1. CaPdP [P6₃/mmc, #194], -2% biaxial strain in the (10-10) plane: PBEsol+DMFT theoretical bandgap 0.00 eV
2. NiBiF₅ [C2/c, #15], spins parallel: BEEF-vdW theoretical bandgap 1.36 eV
3. KH₃Cu₂S₂O₁₀ [C2/m, #12]: hybrid DFT (HSE06) theoretical bandgap 3.87 eV
4. gray As [R-3m], at 1 GPa: HSE06+D3(BJ) theoretical bandgap 0.00 eV [measured: As (grey amorphous) at ambient pressure: band gap = 1.2 eV (300 K)]
5. C₁₂H₃₀I₄N₂ [C2/m, #12], at 3 GPa: HISS+SOC theoretical bandgap 2.95 eV
6. Sc6SeTe8 [P3m1], +1% biaxial strain in the (0001) plane: hybrid DFT (HSE06) theoretical bandgap 1.22 eV
7. Sr₂PtZn [R3m, #160]: hybrid DFT (HSE06) theoretical bandgap 0.00 eV
8. Ba₄Pd₄Li₃AuZn₄ [R3m, #160]: AM05 theoretical bandgap 0.00 eV
9. UIr2Ge2 [I4/mmm], +1% biaxial strain in the (001) plane: hybrid DFT (HSE06) (remark: not the ground state) theoretical bandgap 0.00 eV
10. Ba₆SnO₈ [Fm3̄m, #225]: hybrid DFT (HSE06) theoretical bandgap 2.91 eV
11. KLaSn₂O₆ [P4/mmm, #123], -1.2% uniaxial strain along [100]: HSE06@PBE theoretical bandgap 3.25 eV
12. CsBrF₆ [R3̄m, #166]: SCAN0 theoretical bandgap 6.21 eV
13. RbPbBi [P6₃mc, #186]: B3PW91 theoretical bandgap 0.81 eV
14. Pt₂Al [Pnma, #62], -2.4% biaxial strain in the (010) plane: optPBE-vdW theoretical bandgap 0.00 eV
15. Hf₂NbTe₆ [P3̄1c, #163]: HSE06+D3(BJ) theoretical bandgap 0.00 eV
16. SrPdMnGe₂ [I4̄m2, #119]: PBEsol+DMFT theoretical bandgap 0.00 eV